| compound | case | method | remark | lattice thermal conductivity at 300 K with defect scattering from force-constant changes only [W/m-K] |
|---|---|---|---|---|
| 4H-silicon carbide | Pd(C), 4H polytype, hexagonal (h) C site, charge +2, no free-carrier scattering, 1e20 defects/cm³, averaged over directions | HSE06 (partly with r²SCAN force constants) + T-matrix and Boltzmann transport | the same calculation in r2SCAN missed its lab check on dopants that give free carriers; the defect's scattering is probably a little low; from a small supercell, whose images affect the defect strongly | 196 |